NbSe2, sheet, +1% biaxial strain in its plane by GFN1-xTB (tight binding) => DOS within ~0.2 eV of EF 1.594 states/eV per atom, strain energy 1.316 meV/atom, average in-plane stress σ2D (+ tensile, − compressive) 0.563 N/m
NbTiO4 [Cmmm, #65] by DFT-PBEsol => DOS within ~0.2 eV of EF 0.592 states/eV per atom